r2SCAN+rVV10 on rescaled r2SCAN geometries predicts that Br at a vacancy trap site in cubic Mo (space group Im-3m) (equilibrium vacancies, 1 bar HBr + 1 bar H2, compound formation excluded) (remark: not checked against measurements) has a log₁₀ solubility of Br (Br/host atomic ratio) at 100 °C of -56.1, a log₁₀ solubility of Br (Br/host atomic ratio) at 400 °C of -33.0 and a log₁₀ solubility of Br (Br/host atomic ratio) at 800 °C of -22.2.
PBEsol on rescaled r2SCAN geometries gives Br at a vacancy trap site in cubic W (space group Im-3m) (equilibrium vacancies, 1 bar HBr + 1 bar H2, compound formation excluded) (remark: not checked against measurements) a log₁₀ solubility of Br (Br/host atomic ratio) at 100 °C of -65.7, a log₁₀ solubility of Br (Br/host atomic ratio) at 400 °C of -38.2 and a log₁₀ solubility of Br (Br/host atomic ratio) at 800 °C of -25.4.
PBEsol on rescaled r2SCAN geometries predicts that Br at a vacancy trap site in cubic Ir (space group Fm-3m) (equilibrium vacancies, 1 bar HBr + 1 bar H2, compound formation excluded) (remark: not checked against measurements) has a log₁₀ solubility of Br (Br/host atomic ratio) at 100 °C of -68.9, a log₁₀ solubility of Br (Br/host atomic ratio) at 400 °C of -39.8 and a log₁₀ solubility of Br (Br/host atomic ratio) at 800 °C of -26.3.